Simulation summary

Calculations on an O atom (neighbours Zn at 1.94 Å (which has 4 O), Zn at 1.96 Å (3 O), Zn at 2.16 Å (5 O), In at 2.27 Å (6 O); 2.52 Å from the defect) at an O vacancy (charge +2; the missing O was bonded to 1 In and 3 Zn; nearest metals Zn at 2.1 Å, In at 2.2 Å, Zn at 2.3 Å, Zn at 2.4 Å and In at 3.4 Å) in amorphous ternary oxide containing indium and zinc in a mole ratio of 1 to 3 with LAK ΔSCF on r2SCAN geometries (remark: not checked against measurements; a learned potential made the glass; includes a lasting rearrangement of the glass; without the cell's charged background, about 0.2 eV higher per unit of positive charge) yield a core-level O 1s binding-energy shift (relative to its element's mean in the defect-free film) of 0.09 eV.

With HSE06 ΔSCF on r2SCAN geometries, we obtain for an O atom (neighbours Ga at 1.84 Å (which has 4 O), Ga at 1.88 Å (3 O), In at 2.07 Å (5 O); 2.97 Å from the defect) at an O vacancy (charge 0; the missing O was bonded to 1 In, 1 Ga and 1 Zn; nearest metals Ga at 1.5 Å, Zn at 1.7 Å, In at 2.3 Å, Zn at 3.0 Å and Zn at 3.2 Å) in InGaZnO4 in a low-density amorphous state at 5.24 g/cm³ (remark: not checked against measurements; a learned potential made the glass; the structure isn't a minimum in HSE06) a core-level O 1s binding-energy shift (relative to its element's mean in the defect-free film) of 0.45 eV.

With PBEsol ΔSCF on HSE06 geometries, we obtain for an O atom (bonded to 2 Si at 1.61 to 1.62 Å with an angle of 136°; 2.1 Å from the defect's centre; 0.3 Å into the Si from the interface) at a regular Si-Si bond with added Cl (charge +1; 1.5 Å into the Si from the interface) in a stack of model 2 of the SiO2/Si(001) interface (remark: atoms' shifts narrowly missed their lab check; one small model of the interface; the named bond stays whole, and another breaks; includes this model's interface dipole) a core-level O 1s binding-energy shift (relative to the mean line inside the amorphous SiO2 without the defect) of -0.32 eV, an initial-state part of the O 1s shift (relative to the mean line inside the amorphous SiO2 without the defect) of 0.65 eV and a final-state (screening) part of the O 1s shift (relative to the mean line inside the amorphous SiO2 without the defect) of -0.97 eV.

With PBEsol ΔSCF on HSE06 geometries, we obtain for an O atom (bonded to 3 Al at 1.82 to 1.96 Å; 4.5 Å from the defect's centre; 5.3 Å into the amorphous Al2O3 from the interface) at an O vacancy (charge 0; 5.1 Å into the amorphous Al2O3 from the interface) in a stack of amorphous Al2O3 on amorphous InGaZn4O7 (remark: atoms' shifts narrowly missed their lab check; one small model of the interface; includes this model's interface dipole) a core-level O 1s binding-energy shift (relative to the mean line inside the amorphous InGaZn4O7 without the defect) of 0.48 eV, an initial-state part of the O 1s shift (relative to the mean line inside the amorphous InGaZn4O7 without the defect) of -0.68 eV and a final-state (screening) part of the O 1s shift (relative to the mean line inside the amorphous InGaZn4O7 without the defect) of 1.16 eV.

Calculations on an O atom (in O2Ru; bonded to Ru, and to 3 Mo of the surface; one of 2 alike) of reacted RuO4 (split into ORu (on Mo) and 3 × O (on Mo)) on bare Mo(110) (coverage 0.89 per nm²) with PBEsol ΔSCF on r2SCAN+rVV10 geometries (remark: not checked against measurements; other products may be lower) yield a core-level O 1s binding-energy shift (relative to O bonded to Ru in gaseous RuO4, after adding the adsorbate-free surface's work function) of -3.80 eV.

Calculations on an O atom (of a hydroxyl; neighbours In at 2.29 Å (which has 6 O), In at 2.32 Å (5 O), In at 2.37 Å (4 O); H at 0.977 Å; 0.98 Å from the defect) at interstitial H (charge -1; as a hydroxyl; nearest metals In at 2.7 Å, In at 2.8 Å, In at 2.8 Å, Ga at 2.9 Å and Zn at 3.3 Å) in amorphous multicomponent oxide with In, Ga and Zn cations in a mole ratio of 3:1:2 with HSE06 ΔSCF on r2SCAN geometries (remark: a learned potential made the glass; it may ionize in a larger cell; metals trap two of the electrons, and in HSE06 such forms are almost never as stable as charge +1; without the cell's charged background, about 0.2 eV higher per unit of positive charge) yield a core-level O 1s binding-energy shift (relative to its element's mean in the defect-free film) of 1.47 eV.

Calculations on an O atom (bonded to 1 Si at 1.59 Å and 1 In at 2.00 Å with an angle of 144°; 2.6 Å from the defect's centre; 1.1 Å into the amorphous SiO2 from the interface) at an O vacancy (charge +2; 1.3 Å into the amorphous InGaZnO4 from the interface) in a stack of amorphous InGaZnO4 with an amorphous SiO2 overlayer with PBEsol ΔSCF on HSE06 geometries (remark: atoms' shifts narrowly missed their lab check; one small model of the interface; includes a wider rearrangement of the stack; atoms move off their sites; includes this model's interface dipole; not converged with the cell's size) yield a core-level O 1s binding-energy shift (relative to the mean line inside the amorphous InGaZnO4 without the defect) of 0.53 eV and an initial-state part of the O 1s shift (relative to the mean line inside the amorphous InGaZnO4 without the defect) of -0.46 eV.

With PBEsol ΔSCF on HSE06 geometries, we obtain for an O atom (bonded to 2 Ge at 1.74 Å with an angle of 143°; 5.6 Å into the amorphous GeO2 from the interface) in a stack of GeO2/Ge(110) (remark: atoms' shifts narrowly missed their lab check; one small model of the interface) a core-level O 1s binding-energy shift (relative to the mean line inside the amorphous GeO2) of 0.05 eV, an initial-state part of the O 1s shift (relative to the mean line inside the amorphous GeO2) of -0.02 eV and a final-state (screening) part of the O 1s shift (relative to the mean line inside the amorphous GeO2) of 0.07 eV.

With HSE06 ΔSCF, we obtain for an O atom (bonded to 1 Al at 1.82 Å and 2 Zr at 2.05 to 2.18 Å; 1.7 Å from the defect's centre; 1.3 Å into the amorphous ZrO2 from the interface) at an O vacancy (charge +1; spin moment 1 μB; 1.7 Å into the amorphous ZrO2 from the interface) in a stack of amorphous ZrO2 on amorphous Al2O3 (remark: atoms' shifts narrowly missed their lab check; one small model of the interface; the mean of any spin-split line; includes a wider rearrangement of the stack; the carrier is trapped on other atoms nearby) a core-level O 1s binding-energy shift (relative to the same atom without the defect) of -0.26 eV.

With PBEsol ΔSCF on r2SCAN+rVV10 geometries, we obtain for an O atom (bonded to Ru; one of 2 alike) of intact adsorbed RuO4 on H-capped Si(111) with H bonded 1:1 to the top-layer Si atoms (coverage 0.87 × 10¹⁴ cm⁻²) (remark: not checked against measurements; at best metastable, as a reacted form is lower; a bond of the surface opens; less sure, as electrons probably drifted into a level that the hole pulls down) a core-level O 1s binding-energy shift (relative to O bonded to Ru in gaseous RuO4) of -4.50 eV.

Calculations on an O atom (bonded to 2 Si at 1.64 to 1.81 Å and 1 Hf at 2.21 Å; 2.2 Å from the defect's centre; 1.8 Å into the amorphous SiO2 from the interface) at interstitial H (charge -1; 0.9 Å into the amorphous SiO2 from the interface) in a stack of amorphous SiO2 with an amorphous HfO2 overlayer with r2SCAN ΔSCF on HSE06 geometries (remark: atoms' shifts narrowly missed their lab check; one small model of the interface) yield a core-level O 1s binding-energy shift (relative to the same atom without the defect) of 1.33 eV.

Calculations on an O atom (of a hydroxyl; neighbours Ga at 1.97 Å (which has 6 O), In at 2.21 Å (5 O), In at 2.63 Å (5 O); H at 0.992 Å; 0.99 Å from the defect) at interstitial H (charge -1; as a hydroxyl; nearest metals Ga at 2.4 Å, Ga at 2.4 Å, In at 2.5 Å, In at 2.6 Å and Ga at 3.0 Å) in amorphous ternary oxide containing indium and gallium in a mole ratio of 1 to 5 with LAK ΔSCF on r2SCAN geometries (remark: a learned potential made the glass; metals trap two of the electrons, and in HSE06 such forms are almost never as stable as charge +1; without the cell's charged background, about 0.2 eV higher per unit of positive charge) yield a core-level O 1s binding-energy shift (relative to its element's mean in the defect-free film) of 0.30 eV.

With r2SCAN ΔSCF on HSE06 geometries, we obtain for an O atom (bonded to 3 Hf at 1.98 to 2.10 Å; 1.7 Å into the amorphous HfO2 from the SiO2/HfO2 interface nearest the channel's lower face) in a stack of HfO2/SiO2 on Si(001) (model 2) (remark: atoms' shifts narrowly missed their lab check; one small model of the interface; includes this model's interface dipole) a core-level O 1s binding-energy shift (relative to the mean line inside the amorphous SiO2 on the channel's upper face) of -1.92 eV.

With HSE06 ΔSCF on r2SCAN geometries, we obtain for an O atom (neighbours Ga at 1.85 Å (which has 4 O), In at 2.09 Å (5 O), In at 2.17 Å (5 O); 2.74 Å from the defect) at an O vacancy holding one H (charge -1; as H on metal; the missing O was bonded to 2 In, 1 Ga and 1 Zn; nearest metals In at 1.5 Å, In at 1.8 Å, In at 2.6 Å, In at 2.8 Å and Ga at 3.4 Å) in amorphous multicomponent oxide with In, Ga and Zn cations in a mole ratio of 2:3:1 (remark: not checked against measurements; a learned potential made the glass; metals trap two of the electrons, and in HSE06 such forms are almost never as stable as charge +1; without the cell's charged background, about 0.2 eV higher per unit of positive charge) a core-level O 1s binding-energy shift (relative to its element's mean in the defect-free film) of 0.35 eV.

Calculations on an O atom (bonded to 3 Al at 1.76 to 1.95 Å; 5.8 Å into the amorphous Al2O3 from the interface) in a stack of Al2O3 on cation-terminated In0.5Ga0.5As(001) with HSE06 ΔSCF (remark: atoms' shifts narrowly missed their lab check; one small model of the interface; the alloy is an ordered stand-in) yield a core-level O 1s binding-energy shift (relative to the mean line inside the amorphous Al2O3) of -0.07 eV.

Calculations on an O atom (neighbours Ga at 1.91 Å (which has 3 O), In at 2.20 Å (6 O), In at 2.22 Å (5 O), In at 2.31 Å (6 O); 2.61 Å from the defect) at an O vacancy holding one H (charge -1; as H on metal; the missing O was bonded to 2 In and 1 Ga; nearest metals In at 1.7 Å, In at 1.8 Å, In at 2.1 Å, In at 3.0 Å and In at 3.6 Å) in amorphous multicomponent oxide with In, Ga and Zn cations in a mole ratio of 4:1:1 with r2SCAN ΔSCF (remark: not checked against measurements; a learned potential made the glass; it may ionize in a larger cell; metals trap two of the electrons, and in HSE06 such forms are almost never as stable as charge +1; without the cell's charged background, about 0.2 eV higher per unit of positive charge) yield a core-level O 1s binding-energy shift (relative to its element's mean in the defect-free film) of 0.13 eV.